Calculated properties

Pd5Ta (P2/m) | PBEsol+DMFT | maximum PM-phase persistent d-shell moment 0.020 μB | max. instantaneous d moment 0.748 μB | quasiparticle mass renormalization 1.024